DFT results

Al2Co3Se6 (R3), parallel spins by r2SCAN -> net spin moment 0.8 μB per atom
C2Cr3N4W3 (P3m1), in the Nb3Cr3C2N4 lattice by r2SCAN -> net spin moment 0.6 μB per atom
AgNi2S4V (P-42m), biaxial ε_∥ = +2%, (001) plane by PBEsol -> net spin moment 0.2 μB per atom
CdCrF6Tl (P312) by rSCAN -> net spin moment 0.3 μB per atom
copper(II) molybdate-III, +2% biaxial (001) strain at constant perpendicular cell length by AM05 -> net spin moment 0.0 μB per atom
ZrMnGe (P-62m) by PBEsol -> net spin moment 0.8 μB per atom
CrO2V (R-3m), parallel spins by PBEsol -> net spin moment 0.7 μB per atom
O6RuTi2 (P312) by HLE17 -> net spin moment 0.2 μB per atom